compound, system, theory, remark, "calculated carrier-induced bandgap shift at matched electron density (undoped host, uniform neutralising background) [eV]"
In-site-doped InAs (F-43m) with 6.6×10²⁰ Ge atoms per cm³ (3.7% of that sublattice), "regular array of uncharged dopant atoms, r2SCAN+rVV10-optimized cell of the undoped host, spin-orbit effects omitted", DFT (r2SCAN), the same calculation in HSE06 missed its lab check, -0.009